Q: What does MACE-MPA-0 (machine-learned potential) give for Pd$_3$IrSc$_4$ [P4/mmm, #123]?
A: The V/N is 17.8 Å^3/atom.

Task: estimate the optB88-vdW result for Zn$_4$Cd$_4$S$_7$Se [P3m1, #156].
Answer: V/N 23.6 Å^3/atom

Task: estimate the GGA-PBEsol result for RuRh2Pt [I4/mmm].
Answer: C13 217.2 GPa, C33 488.3 GPa, C44 219.5 GPa, free-carrier plasma energy averaged over all directions 7.716 eV, unscreened plasma energy in the basal plane 8.249 eV and c-axis unscreened plasma energy 6.518 eV

Task: estimate the GGA-PBEsol result for Ni$_2$PdPtSi$_2$ [P4mm, #99].
Answer: lowest optical phonon frequency at Γ (imaginary shown as negative) 107.1 cm⁻¹

Task: estimate the BLYP result for TaNS [C2/m, #12].
Answer: harmonic average of the effective mass of holes over crystal directions 1.112 m_0

Q: What does OFR2 give for α-dilithium oxide (under +2.25% shear between [001] and [110]) (remark: doubtful: the cell isn't fully relaxed)?
A: The calculated minimum vertical band gap is 5.664 eV.

Q: What does GGA-PBEsol give for Pt$_2$Hf$_2$Mg [Immm, #71] (remark: without LO-TO splitting)?
A: The top zone-centre optical mode is 378 cm⁻¹.

Q: What does rVV10 give for Hf$_2$Cl$_4$IBr$_3$ [P1, #1] (remark: doubtful)?
A: The electron effective mass is 1.51 m_0.